Boltzmann equation in r²SCAN+U, with Sb's mass set to 192.2 run on FeSbO4 (space group I41md), temperature: 300, mass of: Sb, mass: 192.2 (remark: without scattering by spins) finished: b-axis κL at 300 K (r2SCAN+U, phonon BTE, one element's mass altered) = 19.48 W/m·K, r²SCAN+U Boltzmann transport lattice thermal conductivity κ_lat along c at 300 K with one element assigned a different mass = 22.23 W/m·K
Boltzmann equation in r²SCAN+U, with Ba's mass set to 87.6 run on Ba2CuAs2O8 (space group C2/m), temperature: 300, mass of: Ba, mass: 87.6 (remark: without scattering by spins) finished: b-axis κL at 300 K (r2SCAN+U, phonon BTE, one element's mass altered) = 2.75 W/m·K, r²SCAN+U Boltzmann transport lattice thermal conductivity κ_lat along c at 300 K with one element assigned a different mass = 2.06 W/m·K